First-principles data

Within r2SCAN+rVV10, the TiN/o-Hf0.5Zr0.5O2/TiN stack in short circuit ((001)-oriented Pca2_1 film, Ti-terminated (111) electrodes) (8 cation planes thick, ordered alloy, rock-salt TiN strained to fit the film, abrupt single-domain model, polarization counted from cubic fluorite, with 1 O removed for each outermost cation at its top interface, polarized toward the top interface, planes counted from the interface that the polarization points away from) (remark: not checked against measurements) is found to have an out-of-plane polar offset Δz(cation–anion) at cation plane 2 of 0.24 angstrom, an out-of-plane polar offset Δz(cation–anion) at cation plane 3 of 0.25 angstrom, an out-of-plane polar offset Δz(cation–anion) at cation plane 4 of 0.25 angstrom, an out-of-plane polar offset Δz(cation–anion) at cation plane 5 of 0.25 angstrom, an out-of-plane polar offset Δz(cation–anion) at cation plane 6 of 0.25 angstrom and an out-of-plane polar offset Δz(cation–anion) at cation plane 7 of 0.22 angstrom.